We ran r²SCAN on a Nb dopant on a Ta site (Nb_Ta) in Ta2Si in I4/mcm, no. 140 (substitution level 1/16) and found that its lattice constant a is 6.173 Å, its lattice constant c is 5.057 Å, its mean distance from the doped site to its 15 nearest neighbours is 3.020 Å and its change in volume per atom is 0.089 %.

When IrNi2Cu in Pmmm is calculated with DFT-LDA, the density of states within about 0.2 eV of the Fermi level is 1.518 states/eV per atom, the mean Fermi velocity is 1.915 10⁵ m/s and the largest spin moment on one atom is 0.000 μB.

We ran DFT-LDA on Ag6GaSn in P-6m2, no. 187 (remark: doubtful: it includes the strain energy of another functional's geometry) and found that its formation energy is 0.0 eV/atom.

We ran GGA-PBEsol on the (110) surface of rock-salt CsCl in Fm-3m (12.2 Å film) and found that its mean distance to the nearest neighbour is 3.367 Å, its distance between the film's outermost nuclei is 9.590 Å and its shortest distance between two atoms is 3.347 Å.

When Al substituting for Ge in GeSiCSn in P63mc (1 in 8) is calculated with MACE-MPA-0 (machine-learned potential), the substitution energy is 0.7 eV.

When a (110)-oriented surface of AlAs (14.1 Å thin film) is calculated with GGA-PBEsol, the surface energy is 0.8 J/m2.

When a (110)-oriented surface of BaSrSi4 in C2221, no. 20 (6.7 Å thin film) is calculated with GGA-PBE, the surface energy is 0.8 J/m2.

When a (11-20)-oriented surface of InGaNAs in P3m1, no. 156 (7.5 Å thin film) is calculated with optB86b-vdW, the ionization energy is 5.2 eV.